{"compound": "amorphous In-Ga oxide (In:Ga = 1:1)", "system": "In atom (with a share of the trapped electrons; neighbours O at 2.20, 2.21, 2.24, 2.40 and 2.54 Å; nearest metal Ga at 2.70 Å; 1.65 Å from the defect) at an O vacancy (charge 0; the missing O was bonded to 1 In and 2 Ga; nearest metals Ga at 1.6 Å, In at 1.6 Å, Ga at 2.7 Å, Ga at 3.0 Å and In at 3.2 Å)", "method": "HSE06 on r2SCAN geometries", "remark": "such values missed their lab check, which had only other elements; a learned potential made the glass", "¹¹⁵In quadrupole coupling C_Q (eQV_zz/h) [MHz]": 302, "η (EFG)": 0.59}
{"compound": "amorphous InGaZnO4 (cooled at 3 K/ps)", "system": "In atom (bonded to 4 O; to 5 O without the defect; 2.48 Å from the defect) at an O vacancy (charge +2; the missing O was bonded to 2 In, 1 Ga and 1 Zn; nearest metals In at 2.4 Å, In at 2.5 Å, Zn at 2.5 Å, Ga at 2.9 Å and Ga at 3.4 Å)", "method": "HSE06 on r2SCAN geometries", "remark": "such values missed their lab check, which had only other elements; a learned potential made the glass", "¹¹⁵In quadrupole coupling C_Q (eQV_zz/h) [MHz]": 336}
{"compound": "a-InZnO (In:Zn = 1:5)", "system": "In atom (bonded to 6 O at 2.10 to 2.39 Å), defect-free, quenched sample 2", "method": "LAK on r2SCAN geometries", "remark": "such values missed their lab check, which had only other elements; a learned potential made the glass", "¹¹⁵In quadrupole coupling C_Q (eQV_zz/h) [MHz]": 145}
{"compound": "amorphous oxide with a metal composition of In:Ga:Zn = 5:1:6", "system": "In atom (bonded to 5 O at 2.13 to 2.54 Å), defect-free, quenched sample 2", "method": "DFT-r2SCAN", "remark": "such values missed their lab check, which had only other elements; a learned potential made the glass", "¹¹⁵In quadrupole coupling C_Q (eQV_zz/h) [MHz]": -187, "η (EFG)": 0.75}
{"compound": "amorphous In-Ga-Zn oxide (In:Ga:Zn = 3:1:1)", "system": "In atom (bonded to 5 O; 3.83 Å from the defect) at an O vacancy holding one H (charge +1; as H on metal; the missing O was bonded to 1 In and 3 Zn; nearest metals In at 2.0 Å, Zn at 2.1 Å, Zn at 2.2 Å, Zn at 2.7 Å and Zn at 3.2 Å)", "method": "HSE06 on r2SCAN geometries", "remark": "such values missed their lab check, which had only other elements; a learned potential made the glass", "¹¹⁵In quadrupole coupling C_Q (eQV_zz/h) [MHz]": 222}
{"compound": "amorphous In-Ga-Zn oxide (In:Ga:Zn = 3:1:2)", "system": "In atom (bonded to 6 O; to 5 O without the defect; 2.78 Å from the defect) at interstitial H (charge -1; as a hydroxyl; nearest metals Zn at 2.3 Å, In at 2.4 Å, In at 2.7 Å, In at 2.8 Å and In at 3.0 Å)", "method": "LAK on r2SCAN geometries", "remark": "such values missed their lab check, which had only other elements; a learned potential made the glass; metals trap two of the electrons, and in HSE06 such forms are almost never as stable as charge +1; includes a lasting rearrangement of the glass", "¹¹⁵In quadrupole coupling C_Q (eQV_zz/h) [MHz]": 263}
{"compound": "amorphous oxide with a metal composition of In:Ga:Zn = 5:1:3", "system": "In atom (bonded to 5 O at 2.06 to 2.27 Å), defect-free, quenched sample 2", "method": "r2SCAN with semicore states", "remark": "such values missed their lab check, which had only other elements; a learned potential made the glass", "¹¹⁵In quadrupole coupling C_Q (eQV_zz/h) [MHz]": 234}
{"compound": "amorphous oxide with a metal composition of In:Ga:Zn = 1:1:2", "system": "In atom (with a share of the trapped electrons; neighbours O at 2.08, 2.26, 2.32 and 2.40 Å; nearest metal Zn at 2.64 Å; 3.47 Å from the defect) at interstitial H (charge -1; as a hydroxyl; nearest metals Zn at 2.3 Å, Zn at 2.4 Å, In at 2.5 Å, Ga at 2.6 Å and Ga at 2.8 Å)", "method": "DFT-r2SCAN", "remark": "such values missed their lab check, which had only other elements; a learned potential made the glass; it may ionize in a larger cell; metals trap two of the electrons, and in HSE06 such forms are almost never as stable as charge +1", "¹¹⁵In quadrupole coupling C_Q (eQV_zz/h) [MHz]": -407, "η (EFG)": 0.51}
{"compound": "amorphous oxide with a metal composition of In:Ga:Zn = 4:1:1", "system": "In atom (bonded to 7 O at 2.05 to 2.55 Å), defect-free, quenched sample 3", "method": "LAK on r2SCAN geometries", "remark": "such values missed their lab check, which had only other elements; a learned potential made the glass", "¹¹⁵In quadrupole coupling C_Q (eQV_zz/h) [MHz]": -323}
{"compound": "amorphous oxide with a metal composition of In:Ga:Zn = 4:2:3", "system": "In atom (bonded to 5 O at 2.05 to 2.22 Å), defect-free, quenched sample 3", "method": "DFT-r2SCAN", "remark": "such values missed their lab check, which had only other elements; a learned potential made the glass", "¹¹⁵In quadrupole coupling C_Q (eQV_zz/h) [MHz]": 207, "η (EFG)": 0.68}
{"compound": "amorphous oxide with a metal composition of In:Ga:Zn = 10:1:1", "system": "In atom (bonded to 5 O; 2.81 Å from the defect) at interstitial H (charge -1; as a hydroxyl; nearest metals In at 2.5 Å, In at 2.6 Å, In at 2.8 Å, In at 2.8 Å and Zn at 3.4 Å)", "method": "DFT-r2SCAN", "remark": "such values missed their lab check, which had only other elements; a learned potential made the glass; it may ionize in a larger cell; metals trap two of the electrons, and in HSE06 such forms are almost never as stable as charge +1", "¹¹⁵In quadrupole coupling C_Q (eQV_zz/h) [MHz]": -343, "η (EFG)": 0.63}
{"compound": "a-InGaO (In:Ga = 3:1)", "system": "In atom (bonded to 6 O at 2.10 to 2.42 Å), defect-free, quenched sample 3", "method": "DFT-r2SCAN", "remark": "such values missed their lab check, which had only other elements; a learned potential made the glass", "¹¹⁵In quadrupole coupling C_Q (eQV_zz/h) [MHz]": 198, "η (EFG)": 0.56}
{"compound": "amorphous oxide with a metal composition of In:Ga:Zn = 2:1:2", "system": "In atom (bonded to 5 O; 2.74 Å from the defect) at interstitial H (charge -1; as a hydroxyl; nearest metals Zn at 2.6 Å, In at 2.7 Å, In at 2.7 Å, Zn at 2.9 Å and In at 2.9 Å)", "method": "LAK on r2SCAN geometries", "remark": "such values missed their lab check, which had only other elements; a learned potential made the glass; it may ionize in a larger cell; metals trap two of the electrons, and in HSE06 such forms are almost never as stable as charge +1", "¹¹⁵In quadrupole coupling C_Q (eQV_zz/h) [MHz]": 229}
{"compound": "amorphous oxide with a metal composition of In:Ga:Zn = 2:2:1", "system": "In atom (bonded to 6 O at 2.13 to 2.24 Å), defect-free, quenched sample 3", "method": "DFT-r2SCAN", "remark": "such values missed their lab check, which had only other elements; a learned potential made the glass; the sign means little, as η is near 1", "¹¹⁵In quadrupole coupling C_Q (eQV_zz/h) [MHz]": 129, "η (EFG)": 0.90}
{"compound": "amorphous form of In2O3", "system": "In atom (neighbours O at 2.02, 2.04, 2.08 and 2.14 Å; nearest metal In at 3.33 Å; 2.19 Å from the defect) at an O vacancy (charge +2; the missing O was bonded to 4 In; nearest metals In at 2.1 Å, In at 2.2 Å, In at 2.9 Å, In at 3.0 Å and In at 3.9 Å)", "method": "LAK on r2SCAN geometries", "remark": "such values missed their lab check, which had only other elements; a learned potential made the glass", "¹¹⁵In quadrupole coupling C_Q (eQV_zz/h) [MHz]": 293, "η (EFG)": 0.59}
{"compound": "a-InZnO (In:Zn = 1:1)", "system": "In atom (bonded to 5 O; 3.90 Å from the defect) at an O vacancy (charge +2; the missing O was bonded to 1 In and 3 Zn; nearest metals Zn at 2.3 Å, Zn at 2.3 Å, Zn at 2.5 Å, In at 2.5 Å and Zn at 3.0 Å)", "method": "LAK on r2SCAN geometries", "remark": "such values missed their lab check, which had only other elements; a learned potential made the glass", "¹¹⁵In quadrupole coupling C_Q (eQV_zz/h) [MHz]": 119}